DFT results

CoFe2Ga (No. 225) | PBEsol | formation energy -0.07 eV per atom
Ti2VS2Se4 (P3m1) | rev-vdW-DF2 | formation energy -1.10 eV per atom
La2O6ScY (No. 14) | revTPSS (remark: doubtful: it includes the strain energy of another functional's geometry) | formation energy -3.53 eV per atom
AgCaN2Sc (No. 160) | PET-MAD-S 1.6 (machine-learned potential) | formation energy -0.68 eV per atom
CoMo2Ni (No. 47) | PET-OMat-S (machine-learned potential) | formation energy 0.01 eV per atom
15R-ZnS (R3m), started as R3m (form 2) | TPSS (remark: doubtful: it includes the strain energy of another functional's geometry) | formation energy -0.78 eV per atom [expt.: ZnS (cubic, F-43m): formation enthalpy = -205.2 kJ/mol (298 K)]
InO6Sc3 (No. 8) | SevenNet-l3i5 (machine-learned potential) | formation energy -2.98 eV per atom
InO3Sc (No. 155) | SevenNet-l3i5 (machine-learned potential) | formation energy -2.53 eV per atom
C2SiTa (No. 25) | PBEsol (remark: doubtful: it includes the strain energy of another functional's geometry) | formation energy 0.44 eV per atom
Ge4HfN8Si (No. 12) | rev-vdW-DF2 | formation energy -0.46 eV per atom
Hf2N3Nb (No. 164) | PBEsol (remark: doubtful) | formation energy -1.67 eV per atom
Hf2O6Sn (No. 71) | SevenNet-0 (machine-learned potential) | formation energy -2.81 eV per atom
Ag6AuPd (No. 123) | PBEsol | formation energy -0.05 eV per atom
HfSiO4 (hafnium silicate) (No. 65) | PBE (remark: doubtful: it includes the strain energy of another functional's geometry) | formation energy -2.85 eV per atom [expt.: HfSiO4 (hafnon (zircon structure), I41/amd): formation enthalpy = -2050.6 kJ/mol (298 K, drop solution calorimetry)]
Cu7InO4 (No. 12) | revTPSS (remark: doubtful: it includes the strain energy of another functional's geometry) | formation energy -0.25 eV per atom
Be2S3Se2Zn3 (No. 160) | WC | formation energy -0.72 eV per atom